Calculated properties

CH2CNCH/Ir(111) was studied in rev-vdW-DF2, where its shortest C-Ir distance (adsorbate C, surface Ir) equals 2.00 Å, its length of the C–H bond in the adsorbed state equals 1.10 Å, its r_max(C–N), adsorbate-internal bonds equals 1.38 Å and its C-C bond length of the adsorbed species equals 1.49 Å.